{"formula": "an O vacancy in a stack of amorphous Al2O3 between TiN(001) electrodes", "case": "2.2 Å from the electrode's outer plane at interface 1, at a site bonded to 3 Al + 1 Ti, 8.6×10¹³ per cm²", "xc": "LAK", "remark": "one site in one model; includes a wider rearrangement of the stack; not checked against measurements", "formation energy at the electrode's Fermi level (against O2 molecules) [eV]": 6.69, "scavenging energy to move this site's O into the electrode (negative if favourable) (on an inner site of the electrode's N, which is pushed towards the interface or into it) [eV]": 7.27, "scavenging energy to move this site's O into the electrode (negative if favourable) (in a vacancy of N that the electrode already has) [eV]": 2.20, "energy to move this site's O to the nearer interface (negative if favourable) [eV]": 1.53}
{"formula": "decomposition of SiH3SiH2SiH2* to SiH3SiH2* + SiH2* on the Si-terminated (10-11) facet of hexagonal-phase MoSi2", "xc": "r²SCAN+rVV10//rev-vdW-DF2", "remark": "the same calculation in rev-vdW-DF2 missed its lab check; a bond is so stretched that an adsorbate may be little more than its pieces; the saddle has no imaginary mode on a rigid slab; a lower path, on which other bonds change too, may exist; the barrier may be far too high, as the path may not begin at the reactant's lowest pose", "activation barrier from the adsorbed reactant [eV]": 0.64}
{"formula": "Ba-doped polar orthorhombic HfO2 (Pca2₁) with Ba on 3.12% of cation sites and charge-compensating vacancies on 1.56% of O sites", "case": "0% biaxially strained (111) film, disorder represented by a single Hf31BaO63 SQS, concerted polarization flip along the tetragonal pathway", "xc": "r²SCAN+rVV10", "remark": "this method missed its lab check; the tetragonal structure is distorted; real films switch at far lower fields", "intrinsic coercive field from the path's steepest slope (forward) [MV/cm]": 19.5, "intrinsic coercive field from the path's steepest slope (backward) [MV/cm]": 7.8}
{"formula": "dimolybdenum nitride (Mo2N)", "sg": "I41/amd", "case": "random distribution of Si on the Mo sublattice, 9% of Mo sites, equivalent to 6.2 per 100 total lattice sites", "xc": "r²SCAN on PBEsol geometries", "remark": "the perfect host distorts too; even the perfect host changes shape in PBEsol, so it may not keep this structure; a cell changed shape, which a film might not allow", "rough share of the projected density of states at the Fermi level (on Mo) [%]": 93, "rough share of the projected density of states at the Fermi level (on N) [%]": 6, "rough share of the projected density of states at the Fermi level (on Si) [%]": 1}
{"formula": "alpha-silicon nitride", "case": "interstitial Ta", "xc": "DD-RSH-CAM", "remark": "a lower state may be missing; spin-orbit coupling matters here, and is left out; less sure for a partly filled d or f shell; an unsure finite-size correction; the carriers may be the host's own; a charge may not be stable; this method missed its lab check", "transition level above valence band (-3/-5) [eV]": 6.74, "transition level below conduction band (-3/-5) [eV]": 0.51}
{"formula": "amorphous HfO2 with 6.7 OH/nm²", "case": "reaction [C6H5S]* + HfCp(NMe2)3 → NMe2* + [C6H5S]Hf(C5H5)(NMe2)2 (HfCp(NMe2)3 = (cyclopentadienyl)tris(dimethylamido)hafnium) at a full inhibitor layer of benzenethiol (bound by PhSH + OH* → C6H5S* + H2O; 4.2 per nm²), lateral cell area 1.19 nm², under 10 Pa of gas", "xc": "transition-state theory on r²SCAN+rVV10", "remark": "not checked against measurements; a higher saddle may lie on the way; from a constrained structure, not a true saddle; one patch of a glass that a learned potential made; with estimated vibrations", "log10 of the prefactor of the reaction from the adsorbed state in s⁻¹ (250 °C)": 8.1, "log10 of the rate constant of the reaction from the adsorbed state in s⁻¹ (250 °C)": -24.6}
{"formula": "CHC overlayer on CoAl(110) with both Al and Co exposed", "case": "0.91 nm² of surface per periodic cell", "xc": "rev-vdW-DF2", "work function (6.6 per nm²) [eV]": 3.97, "mean Bader charge per adsorbate (6.6 per nm²) [e]": -1.26, "work function (7.7 per nm²) [eV]": 3.97, "mean Bader charge per adsorbate (7.7 per nm²) [e]": -1.18, "work function (8.8 per nm²) [eV]": 3.77, "mean Bader charge per adsorbate (8.8 per nm²) [e]": -1.12}
{"formula": "the gas-phase dissociative electron attachment e⁻ + SiF2(SH) → SiF(SH) + F⁻", "xc": "r²SCAN-D4//ωB97X-D3(BJ)", "remark": "not checked against measurements", "thermochemical threshold energy at 0 K [eV]": 1.58}
{"formula": "the reaction Co(CH2CHCH2)* + H* → Co* + CH3CHCH2* on Si-terminated CoSi2(111)", "xc": "harmonic transition-state theory on optB88-vdW//rev-vdW-DF2", "remark": "the same calculation in rev-vdW-DF2 missed its lab check on barriers; the saddle is only one stage's, and another may be higher; DFT didn't follow the whole path", "log10 of the forward rate constant in s⁻¹ (200 °C, per site at unit coverages)": -1.6, "log10 of the forward rate constant in s⁻¹ (300 °C, per site at unit coverages)": 0.8, "log10 of the forward rate constant in s⁻¹ (400 °C, per site at unit coverages)": 2.5, "log10 of the backward rate constant in s⁻¹ (300 °C, per site at unit coverages)": 7.6}
{"formula": "gaseous Ru(C6H6)(cod)", "case": "name: (benzene)(1,5-cyclooctadiene)ruthenium", "xc": "ωB97M-V//ωB97X-D3(BJ)", "Ru 4d share of the orbital emptied by vertical ionization [%]": 85, "C 2p share of the orbital emptied by vertical ionization [%]": 8, "H 1s share of the orbital emptied by vertical ionization [%]": 4, "root-mean-square radius of the orbital emptied by vertical ionization [Å]": 1.4}
{"formula": "the gas-phase dissociative electron attachment e⁻ + YCl2(NCO) → YCl2 + NCO⁻", "xc": "PBE0-D3(BJ)//ωB97X-D3(BJ)", "remark": "not checked against measurements", "thermochemical threshold energy at 0 K [eV]": 1.83}
{"formula": "single Pd atom on suspended h-BN monolayer containing one Stone-Wales (5-7-7-5) defect", "case": "at the site of strongest binding", "xc": "r²SCAN+rVV10", "remark": "the atom heals the defect", "height above the sheet's mid-plane [Å]": 2.09, "Bader charge of Pd [e]": 0.06, "Hirshfeld moment of Pd [μB]": 0.00, "net spin moment [μB]": 0, "shortest Pd-N distance [Å]": 2.12}
{"formula": "gas-phase reaction AlH2Cl → AlH + HCl", "xc": "r²SCAN-D4//PBE0-D3(BJ)", "remark": "not checked against measurements; the saddle lies below the separated products", "activation enthalpy at 298 K (one step) [kJ/mol]": 282.6}
{"formula": "gas-phase dissociative ionization e⁻ + MeSO3H → CH3SO2 + OH⁺ + 2 e⁻", "case": "parent molecule: methanesulfonic acid", "xc": "B2GP-PLYP-D3(BJ)//ωB97X-D3(BJ)", "remark": "not checked against measurements", "thermochemical threshold energy at 0 K [eV]": 16.58}
{"formula": "vacant Si site near the SiO2/Si(001) interface (structural model 3)", "case": "0.6 Å inside Si, measured from interface 2, 2 O + 2 Si bonded", "xc": "r²SCAN", "remark": "one site in one model; a metastable level in HSE06; includes a wider rearrangement of the stack; not converged with the cell's size; the same calculation in HSE06 missed its lab check", "transition level above valence band of Si (-1/-2) [eV]": 0.75}
{"formula": "decomposition of adsorbed CH3C to adsorbed CH2C and adsorbed H on silicon-terminated HfSi(210) (indexed with b < c < a)", "xc": "r²SCAN+rVV10//rev-vdW-DF2", "remark": "not checked against measurements", "reaction energy (each species adsorbed separately) [eV]": 0.26}